DFT results

r²SCAN with a full core hole predicts that an O atom (neighbours In at 2.07 Å (which has 6 O), In at 2.10 Å (5 O), In at 2.18 Å (5 O)) in amorphous InGaZnO4 generated with a cooling rate of 3 K/ps (defect-free, quenched sample 2, 1 eV broadening, energy scale calibrated to ZnO's measured peak) (remark: such values missed their lab check; a learned potential made the glass) has an oxygen K-edge XAS onset (0.25 Mb cross-section threshold) of 531.43 eV, an intensity-weighted mean energy of the O K-edge absorption (528–548 eV) of 537.81 eV, an oxygen K-edge absorption peak energy (1st of 2 peaks) of 533.0 eV and an energy position of oxygen K-edge XANES peak 2 of 2 of 535.9 eV.
HSE06 ΔSCF on r²SCAN+rVV10 geometries predicts that an I atom (in HfI3; bonded to Hf; one of 3 alike) of reacted HfI4 (split into HfI3 (on O) and I (on Si)) on amorphous SiO2 with 4.1 Si-CH3 groups/nm² (coverage 0.69 per nm²) (remark: its lab check passed, but had no case like this; one small patch, and a learned potential made the glass; other products may be lower) has an I 3d5/2 binding energy (referenced to the vacuum level of the adsorbate-free surface, calibrated to one measured line) of 625.10 eV.